Simulation summary

LuBi3O4Se2 (Cm) | HSE06+D3 | magnetic moment per atom: 0.00 μ_B/atom
SrLaTiO4 (I4mm) | r2SCAN meta-GGA | magnetic moment per atom: 0.00 μ_B/atom
SrZnO2 (strontium zinc oxide) (Pnma) | r2SCAN meta-GGA | magnetic moment per atom: 0.00 μ_B/atom
NaPF6 (sodium hexafluorophosphate) (P21/c) | r2SCAN meta-GGA | magnetic moment per atom: 0.00 μ_B/atom
Ba2CuSbTe (P63/mmc) | r2SCAN meta-GGA | magnetic moment per atom: 0.00 μ_B/atom
K3AgCoO4 (C2) | r2SCAN meta-GGA | magnetic moment per atom: 0.00 μ_B/atom
LaNdFe2O6 (Pmc21) | r2SCAN+U (remark: 4f moments left out) | magnetic moment per atom: 0.00 μ_B/atom
Ce2NiGe6 (C2/m) | r2SCAN meta-GGA | magnetic moment per atom: 0.00 μ_B/atom
SnO2 (tin dioxide) (Imm2) | r2SCAN meta-GGA | magnetic moment per atom: 0.00 μ_B/atom
Cs6BiH2I (Imm2) | r2SCAN+rVV10 | magnetic moment per atom: 0.00 μ_B/atom
IrReO4 (Cmmm) | DFT (PBEsol) (remark: the magnetic order is undecided) | magnetic moment per atom: 0.00 μ_B/atom
Rb2AuBr (P4/mmm) | r2SCAN meta-GGA | magnetic moment per atom: 0.00 μ_B/atom
tetragonal Mn3Ga | DFT (PBE) | magnetic moment per atom: 0.43 μ_B/atom [experimental value: saturation moment per atom 0.1 μB (D0_22)]
GdCu4Al8 (I4/mmm) | r2SCAN meta-GGA | magnetic moment per atom: 0.00 μ_B/atom
BaPo2 (I4/mcm) | r2SCAN+rVV10 | magnetic moment per atom: 0.00 μ_B/atom
LaAlGe (lanthanum aluminum germanide) (I41md) | DFT (PBEsol) | magnetic moment per atom: 0.00 μ_B/atom
Sc2Mg3Ni4Al7 (Cm) | r2SCAN meta-GGA | magnetic moment per atom: 0.00 μ_B/atom
CdI2-type magnesium chloride | vdW-DF3-opt2 | magnetic moment per atom: 0.00 μ_B/atom
Co4F13 (Immm) | r2SCAN+U | magnetic moment per atom: 0.06 μ_B/atom
WNiSi (P-62m) | r2SCAN meta-GGA | magnetic moment per atom: 0.00 μ_B/atom
Ni4AlAs2 (P42/mnm) | r2SCAN meta-GGA | magnetic moment per atom: 0.00 μ_B/atom
Nd2MoO4(SeO3)2 (P-1) | r2SCAN meta-GGA (remark: 4f moments left out) | magnetic moment per atom: 0.00 μ_B/atom
GeAs (germanium arsenide) (R3m) | r2SCAN+D4 | magnetic moment per atom: 0.00 μ_B/atom
Li2BeP2 (P-421m) | r2SCAN meta-GGA | magnetic moment per atom: 0.00 μ_B/atom
MgZrF6 (magnesium hexafluorozirconate) (R-3) | r2SCAN0 | magnetic moment per atom: 0.00 μ_B/atom
Co3Rh4Cd (P4/mmm) | r2SCAN meta-GGA | magnetic moment per atom: 1.32 μ_B/atom
CrCl2 (chromium(II) chloride) (Pnnm) | DFT (PBE) | magnetic moment per atom: 0.00 μ_B/atom
Y2BiGaO6 (Cmc21) | r2SCAN meta-GGA | magnetic moment per atom: 0.00 μ_B/atom
Tl2MnTe2 (Ibam) | r2SCAN+rVV10 | magnetic moment per atom: 0.00 μ_B/atom
NiTa2Se2S3 (C2/m) | r2SCAN+rVV10 | magnetic moment per atom: 0.00 μ_B/atom
TlNi2Se3 (P-3m1) | DFT (PBE) | magnetic moment per atom: 0.00 μ_B/atom
CoCrHTeO6 (Pc) | r2SCAN+U | magnetic moment per atom: 0.00 μ_B/atom